Calculated properties

Compound & Symmetry & System & Method & Mean isomer shift against CaSnO3 or SnO2 [mm/s] \\
\hline
orthorhombic Sr3Sn4 & Cmcm & 119Sn Mössbauer effect & r2SCAN & 2.17 \\